DFT results

formula & space group & case & method & remark & conduction-band effective mass [m0] \\
\hline
Sc$_{2}$InGa$_{2}$N$_{5}$ & C2/m & - & r²SCAN & doubtful & 1.35 \\
Ba$_{2}$SnSiS$_{6}$ & C2 & - & WC & - & 0.60 \\
YScCu$_{2}$O$_{4}$ & P-3m1 & - & r2SCAN+rVV10 & - & 0.90 \\
GeSSe & Pccm & - & MN15-L & - & 0.54 \\
NbOBr$_{2}$ & P-1 & freestanding sheet, 1 layer & r2SCAN+D3(BJ) & - & 0.65 \\
Al$_{2}$InAs$_{3}$ & Cmc2$_{1}$ & - & TASK & - & 0.38 \\
Mg$_{3}$Al$_{2}$SiO$_{8}$ & Cm & - & GGA-PBEsol & - & 0.35 \\
Hf2TiS5Se & Cm & - & HISS & doubtful & 0.64 \\
spinel ZnGa$_{2}$O$_{4}$ & Fd-3m & - & GGA-PBEsol & - & 0.23 \\
ordered Ge$_{0.5}$Si$_{0.5}$O$_{2}$ & P2$_{1}$/c & - & GGA-PBEsol & - & 0.35 \\
Na4In4AsP3 & P1 & - & GGA-PBEsol & doubtful & 0.12 \\
Mo$_{2}$RuTe$_{4}$ & P-1 & - & r²SCAN & doubtful: the gap is so narrow that the bands may be inverted & 0.30 \\